DFT results

When tantalum trialuminide (TaAl3) (I4/mmm, no. 139) (D022 structure, under a constant hydrostatic pressure of 8 GPa, in tension along [100], other stresses relaxed, stress and strain counted from the hydrostatic state) is calculated with RPBE (remark: not checked against measurements; in r2SCAN an instability sets in before the peak), the ideal tensile strength σ_ideal at the first Cauchy stress maximum is 22.6 GPa and the nominal tensile strain at the stress maximum is 13.3 %.

When copper monoiodide (CuI) (F-43m, no. 216) (in tension along [110], other stresses relaxed) is calculated with DFT-r2SCAN (remark: this method missed its lab check; in r2SCAN an instability sets in before the peak), the ideal tensile strength σ_ideal at the first Cauchy stress maximum is 4.85 GPa and the σ_ideal/E is 0.108.

When titanium monoaluminide (TiAl) (P4/mmm, no. 123) (L10 structure, in tension along [110], other stresses relaxed) is calculated with RPBE (remark: the same calculation in r2SCAN missed its lab check; in r2SCAN an instability sets in before the peak), the ideal tensile strength σ_ideal at the first Cauchy stress maximum is 9.68 GPa.

We ran RPBE on zirconium disilicide (ZrSi2) (Cmcm, no. 63) (C49 structure, axes c < a < b, in tension along [010], other stresses relaxed) (remark: the same calculation in r2SCAN missed its lab check) and found that its ideal tensile strength σ_ideal at the first Cauchy stress maximum is 17.7 GPa.

When an ideal fcc Cu crystal (pulled normal to (114) at 0 K with the lateral lattice held and no shear, in its smallest cell, which allows no slip) is calculated with RPBE (remark: not checked against measurements), the ideal tensile strength (maximum normal stress) is 18.1 GPa.

When a perfect crystal of fcc Ir (pulled normal to (331) at 0 K with the lateral lattice held and no shear, in its smallest cell, which allows no slip) is calculated with DFT-PBEsol (remark: not checked against measurements), the ideal tensile strength (maximum normal stress) is 50.1 GPa.